compound	method	remark	result
single adatom of Ru on the Co(0001) substrate capped with one pseudomorphic Cu layer	RPBE	not checked against measurements; the added element's arrangement is assumed	minimum activation energy for surface diffusion by hopping 0.020 eV
single molybdenum adatom on molybdenum (110) with palladium on a quarter of the top-layer lattice sites	PBEsol	not checked against measurements; the added element's arrangement is assumed	minimum activation energy for surface diffusion by hopping 1.199 eV; Ea for exchange with a surface atom 1.006 eV
single W adatom on clean NiSi(010) (Pnma setting with b as the shortest axis)	RPBE	the same calculation in r2SCAN+rVV10 missed its lab check on barriers; the thin slab distorts; the surface is metastable, as it has a lower form	minimum activation energy for surface diffusion by hopping 2.359 eV
a single Au adatom on Ta(110)	r2SCAN+rVV10	this method missed its lab check on barriers	minimum activation energy for surface diffusion by hopping 0.414 eV
one adsorbed S atom on the bare (100) surface of TiN	r2SCAN+rVV10	this method missed its lab check on barriers; the program warned about an electronic state	minimum activation energy for surface diffusion by hopping 0.257 eV
one adsorbed Cu atom on the bare (10-10) surface of AlN	PBEsol	the same calculation in r2SCAN+rVV10 missed its lab check on barriers	minimum activation energy for surface diffusion by hopping 0.479 eV; adatom migration barrier for hopping in the second most favorable direction 1.137 eV
single Mo atom adsorbed on Cu(100) with 1/4 of the top-layer Cu atoms replaced by Mo	RPBE	not checked against measurements; the program warned about an electronic state; the added element's arrangement is assumed	minimum activation energy for surface diffusion by hopping 1.099 eV
single W adatom on Ru(0001) with Co in a quarter of its top layer	PBEsol	not checked against measurements; the added element's arrangement is assumed	minimum activation energy for surface diffusion by hopping 0.720 eV
single Sb adatom on one-layer MoS2	PBEsol	the same calculation in r2SCAN+rVV10 missed its lab check on barriers; the search for paths was incomplete; a saddle lies slightly off the traced path; assumes that the spin changes freely along the path	minimum activation energy for surface diffusion by hopping 0.236 eV
single Mn adatom on θ-TaN(0001), with a full layer of NH in the places of the next N	RPBE	the same calculation in r2SCAN+rVV10 missed its lab check on barriers; an idealized termination	minimum activation energy for surface diffusion by hopping 0.698 eV
single manganese adatom on the silicon (100)-(2×1) surface with one chlorine atom bonded to every dimer atom	r2SCAN+rVV10	this method missed its lab check on barriers; the adatom is metastable, as it's lower once it enters or rearranges the surface; it may sink or react before it hops; may depend on the cell and k-mesh; assumes that the spin changes freely along the path	minimum activation energy for surface diffusion by hopping 0.418 eV
single Co atom adsorbed on Rh(100)	r2SCAN+rVV10	this method missed its lab check on barriers; the program warned about an electronic state	minimum activation energy for surface diffusion by hopping 0.812 eV; Ea for exchange with a surface atom 1.292 eV
one adsorbed Cu atom on the bare (110) surface of RuAl	RPBE	the same calculation in r2SCAN+rVV10 missed its lab check on barriers	minimum activation energy for surface diffusion by hopping 0.321 eV
single C adatom on one-layer WSe2	HSE06//r2SCAN+rVV10	the same calculation in r2SCAN+rVV10 missed its lab check on barriers; the adatom is metastable, as it's lower once it enters or rearranges the surface; it may sink or react before it hops	minimum activation energy for surface diffusion by hopping 2.922 eV
single Rh adatom on 1 ML pseudomorphic Rh/Ir(111)	r2SCAN+rVV10	not checked against measurements; the program warned about an electronic state; functionals disagree on its spin; the added element's arrangement is assumed	minimum activation energy for surface diffusion by hopping 0.163 eV
individual titanium adatom on the surface of monolayer 1T-HfS2	PBEsol	the same calculation in r2SCAN+rVV10 missed its lab check on barriers	minimum activation energy for surface diffusion by hopping 1.266 eV
lone fluorine adatom on otherwise adsorbate-free β-Mo2N(001)	rev-vdW-DF2	the same calculation in r2SCAN+rVV10 missed its lab check on barriers	minimum activation energy for surface diffusion by hopping 0.349 eV
single adatom of Cu on the Pt(111) substrate capped with one pseudomorphic Ag layer	RPBE	not checked against measurements; the added element's arrangement is assumed	minimum activation energy for surface diffusion by hopping 0.059 eV
single molybdenum adatom on titanium (0001) subjected to 1.5% in-plane biaxial compression	r2SCAN+rVV10	not checked against measurements; functionals disagree on its spin	minimum activation energy for surface diffusion by hopping 0.022 eV
single Au atom adsorbed on Ni(111)	RPBE	the same calculation in r2SCAN+rVV10 missed its lab check on barriers	minimum activation energy for surface diffusion by hopping 0.077 eV
single Ru adatom on W(110) with Bi in a quarter of its top layer	PBEsol	not checked against measurements; the adatom is metastable, as it's lower once it enters or rearranges the surface; it may sink or react before it hops; probably depends on the cell's size; the added element's arrangement is assumed	minimum activation energy for surface diffusion by hopping 1.364 eV; Ea for exchange with a surface atom 0.153 eV
graphene-supported single Nb adatom	rev-vdW-DF2	the same calculation in r2SCAN+rVV10 missed its lab check on barriers; assumes that the spin changes freely along the path; functionals disagree on its spin	minimum activation energy for surface diffusion by hopping 0.361 eV
single Cu atom adsorbed on Zr(0001)	RPBE	the same calculation in r2SCAN+rVV10 missed its lab check on barriers; the program warned about an electronic state; the slab's magnetism may be an artefact	minimum activation energy for surface diffusion by hopping 0.065 eV
a single Ir adatom on Al(111)	RPBE	the same calculation in r2SCAN+rVV10 missed its lab check on barriers; the adatom is metastable, as it's lower once it enters or rearranges the surface	minimum activation energy for surface diffusion by hopping 0.186 eV; Ea for exchange with a surface atom 0.226 eV